Computed values

r2SCAN run on c-indium(III) oxide, Ge_In-Si_In associate, charge +2, on the In site with 6 O at 2.13 to 2.23 Å finished: Bader charge of In (mean over 2 atoms 4.2 Å from the defect's centre) = 1.92 e, Bader charge of O (one atom 4.2 Å from the defect's centre) = -1.27 e, Bader charge of In (one atom 4.5 Å from the defect's centre) = 1.94 e, Bader charge of In (one atom 5.2 Å from the defect's centre) = 1.95 e